Calculated properties

With HSE06, we obtain for an O vacancy near the amorphous Al2O3/β-Ga2O3(-201) interface (depth 3.3 Å in β-Ga2O3 (from interface 1)) (remark: one site in one model; shallow levels aren't counted) a stable defect charge with Fermi energy at the valence band top of β-Ga2O3 of 2 e and a lowest-formation-energy charge state, E_F at CBM of β-Ga2O3 of 0.00 e.